First-principles data

Crystal & System & Theory & Remark & Result \\
\hline
Ir_n cluster (n = 4) on a clean wurtzite ZnO(10-10) slab & putative global minimum, unreacted with the surface & DFT-PBEsol & the same calculation in r2SCAN+rVV10 missed its lab check; rests on an intact structure that is metastable against reacting with the surface; the flat form isn't level & cluster binding energy per atom vs. separated adatoms on the surface (positive = bound) 2.39 eV; formation energy per atom relative to the bulk metal 2.92 eV; Eb/n relative to isolated gas-phase atoms (positive = bound) 5.46 eV; energy cost of dividing into two surface-bound clusters with 2 and 2 atoms 3.88 eV \\
supported Al_4 cluster on 1L PtSe2 (1T polytype) & putative global minimum, unreacted with the surface & DFT-PBEsol & the same calculation in r2SCAN+rVV10 missed its lab check; rests on an intact structure that is metastable against reacting with the surface; the flat form isn't level & cluster binding energy per atom vs. separated adatoms on the surface (positive = bound) 0.40 eV; energy required to detach a single atom from the cluster onto the bare surface as an isolated adatom 0.88 eV; formation energy per atom relative to the bulk metal 1.16 eV; Eb/n relative to isolated gas-phase atoms (positive = bound) 2.65 eV; energy cost of dividing into two surface-bound clusters with 2 and 2 atoms 1.27 eV \\
3-atom Mn cluster on TiN(111) terminated by a complete NH layer at the positions of the next N layer & putative global minimum, unreacted with the surface & r2SCAN+rVV10 & this method missed its lab check; rests on an intact structure that is metastable against reacting with the surface; its magnetic state differs between methods; an idealized termination & cluster binding energy per atom vs. separated adatoms on the surface (positive = bound) 0.08 eV; energy required to detach a single atom from the cluster onto the bare surface as an isolated adatom 0.07 eV; Eb/n relative to isolated gas-phase atoms (positive = bound) 2.36 eV \\
manganese cluster (n = 4) on a bare GaN(10-10) substrate & putative global minimum, unreacted with the surface & r2SCAN+rVV10 & this method missed its lab check; a much lower form may have been missed; the flat form isn't level & cluster binding energy per atom vs. separated adatoms on the surface (positive = bound) 0.25 eV; energy required to detach a single atom from the cluster onto the bare surface as an isolated adatom 0.72 eV; Eb/n relative to isolated gas-phase atoms (positive = bound) 2.76 eV; energy cost of dividing into two surface-bound clusters with 2 and 2 atoms 0.68 eV \\
Sb_4 cluster on monolayer WSe2 & putative global minimum, unreacted with the surface & HSE06+D3(BJ)//r2SCAN+rVV10 & the same calculation in r2SCAN+rVV10 missed its lab check & cluster binding energy per atom vs. separated adatoms on the surface (positive = bound) 2.09 eV; Eb/n relative to isolated gas-phase atoms (positive = bound) 2.58 eV; energy cost of dividing into two surface-bound clusters with 2 and 2 atoms 3.25 eV \\
iron cluster (n = 5) on a bare monoclinic-phase HfO2(-111) substrate & putative global minimum, unreacted with the surface & rev-vdW-DF2 & the same calculation in r2SCAN+rVV10 missed its lab check; rests on an intact structure that is metastable against reacting with the surface & cluster binding energy per atom vs. separated adatoms on the surface (positive = bound) 1.54 eV; energy required to detach a single atom from the cluster onto the bare surface as an isolated adatom 2.15 eV \\
W_6/SiO2(101) (α-cristobalite, 4.9 NH2 nm⁻²) & putative global minimum, unreacted with the surface & rev-vdW-DF2 & the same calculation in r2SCAN+rVV10 missed its lab check; may include a change of the surface itself; rests on an intact structure that is metastable against reacting with the surface; the surface is metastable, as it has a lower form & cluster binding energy per atom vs. separated adatoms on the surface (positive = bound) 4.21 eV; energy required to detach a single atom from the cluster onto the bare surface as an isolated adatom 5.39 eV; formation energy per atom relative to the bulk metal 3.29 eV; Eb/n relative to isolated gas-phase atoms (positive = bound) 5.44 eV; energy cost of dividing into two surface-bound clusters with 4 and 2 atoms 6.18 eV; energy cost of dividing into two surface-bound clusters with 3 and 3 atoms 6.43 eV \\
Rh_2 on unpassivated Si(100) p(2×2) (buckled-dimer reconstruction) & lowest energy found, reactions with the surface allowed & rev-vdW-DF2 & the same calculation in r2SCAN+rVV10 missed its lab check; an atom lies within the surface; includes the cost of raising sunken adatoms to the surface; it reacts with the surface, and a lower structure may well be missing & cluster binding energy per atom vs. separated adatoms on the surface (positive = bound) 0.18 eV \\
Cu_4 cluster on Ge(100)-(2×1) with H on both dimer atoms, one apiece & putative global minimum, unreacted with the surface & DFT-PBEsol & the same calculation in r2SCAN+rVV10 missed its lab check; an atom lies within the surface; may include a change of the surface itself; includes the cost of raising sunken adatoms to the surface; rests on an intact structure that is metastable against reacting with the surface; the flat form isn't level & cluster binding energy per atom vs. separated adatoms on the surface (positive = bound) 0.55 eV; energy required to detach a single atom from the cluster onto the bare surface as an isolated adatom 0.90 eV \\
4-atom Sn cluster on hydroxylated α-Al2O3(0001), with 15.3 bridging OH per nm² & putative global minimum, unreacted with the surface & rev-vdW-DF2 & the same calculation in r2SCAN+rVV10 missed its lab check; may include a change of the surface itself & cluster binding energy per atom vs. separated adatoms on the surface (positive = bound) 1.37 eV; energy required to detach a single atom from the cluster onto the bare surface as an isolated adatom 2.65 eV; energy cost of dividing into two surface-bound clusters with 2 and 2 atoms 2.19 eV \\
copper cluster containing 5 atoms, supported on molybdenum(110) & putative global minimum, unreacted with the surface & DFT-PBEsol & the same calculation in r2SCAN+rVV10 missed its lab check & cluster binding energy per atom vs. separated adatoms on the surface (positive = bound) 0.29 eV; energy required to detach a single atom from the cluster onto the bare surface as an isolated adatom 0.40 eV; formation energy per atom relative to the bulk metal 0.04 eV; Eb/n relative to isolated gas-phase atoms (positive = bound) 4.03 eV; energy cost of dividing into two surface-bound clusters with 3 and 2 atoms 0.58 eV \\
a 2-atom Mo cluster on a free monolayer of MoS2, with one top S in 16 missing & lowest form found, unreacted with the surface & DFT-PBEsol & the same calculation in r2SCAN+rVV10 missed its lab check; each separated part has a vacancy of its own; rests on an intact structure that is metastable against reacting with the surface; the flat form isn't level & cluster binding energy per atom vs. separated adatoms on the surface (positive = bound) 0.30 eV; energy required to detach a single atom from the cluster onto the bare surface as an isolated adatom 0.60 eV \\